First-principles data

We ran r²SCAN on a Ga atom (bonded to 4 O; to 5 O without the defect; 3.36 Å from the defect) at an O vacancy (charge 0; the missing O was bonded to 3 Ga; nearest metals Ga at 1.5 Å, Ga at 1.6 Å, Ga at 2.6 Å, In at 3.1 Å and Ga at 3.4 Å) in amorphous In-Ga oxide (In:Ga = 1:2) (remark: such values missed their lab check; a learned potential made the glass) and found that its quadrupole coupling C_Q of ⁷¹Ga is 14.8 MHz and its field-gradient asymmetry η is 0.51. When a Ga atom (bonded to 4 O; 3.20 Å from the defect) at an O vacancy holding one H (charge +1; as H on metal; the missing O was bonded to 1 In and 2 Ga; nearest metals Ga at 2.1 Å, In at 2.5 Å, Ga at 2.6 Å, Ga at 3.2 Å and Ga at 3.4 Å) in amorphous 1:4:1 indium-gallium-zinc oxide is calculated with HSE06 on r2SCAN geometries (remark: such values missed their lab check; a learned potential made the glass), the quadrupole coupling C_Q of ⁷¹Ga is -10.9 MHz. We ran LAK on r2SCAN geometries on a Ga atom (bonded to 5 O; 3.78 Å from the defect) at an O vacancy (charge 0; the missing O was bonded to 3 Ga; nearest metals Ga at 1.4 Å, Ga at 1.6 Å, Ga at 2.6 Å, Ga at 3.3 Å and Ga at 3.3 Å) in amorphous ternary oxide containing gallium and zinc in a mole ratio of 5 to 1 (remark: such values missed their lab check; a learned potential made the glass; includes a lasting rearrangement of the glass) and found that its quadrupole coupling C_Q of ⁷¹Ga is -8.8 MHz. When a Ga atom (bonded to 4 O; 2.08 Å from the defect) at an O vacancy with one H 3.9 Å away (charge -1; as H on metal; the missing O was bonded to 1 In, 2 Ga and 1 Zn; the metals nearest to the vacant site are Zn at 1.5 Å, Ga at 1.8 Å, Ga at 2.1 Å, Zn at 2.6 Å and In at 3.6 Å) in amorphous 2:3:1 indium-gallium-zinc oxide is calculated with LAK on r2SCAN geometries (remark: such values missed their lab check; a learned potential made the glass; metals trap two of the electrons, and in HSE06 such forms are almost never as stable as charge +1; the sign means little, as η is near 1), the quadrupole coupling C_Q of ⁷¹Ga is -25.4 MHz.